Compound, Space group, Case, Theory, Remark, Formation energy [eV per atom], measured
AuSn₂, "I4/mmm, #139", -, PET-OMat-S (machine-learned potential), -, -0.1, AuSn2 (Pbca): formation enthalpy = -10.14 kcal/mol (298.15 K)
NiPtRu₂Si₄, "Pm, #6", -, PW91, doubtful: it includes the strain energy of another functional's geometry, -0.6, -
CNb₂Si, "R3̄m, #166", -, LAK, doubtful: it includes the strain energy of another functional's geometry, -0.4, -
RhRu₂Si₂Y, "Cmmm, #65", -, LDA, doubtful: it includes the strain energy of another functional's geometry, -0.8, -
Ba2ZrHfO6, P4/mmm, -, PBE, -, -3.3, -
C₃NbTa₂, "C2/m, #12", C2/m order, PBE, -, -0.7, -
Cd₂MgO₄Zn, "Pmmm, #47", -, PBE, -, -1.4, -
CoPtSi2, Pm, -, LDA, -, -0.7, -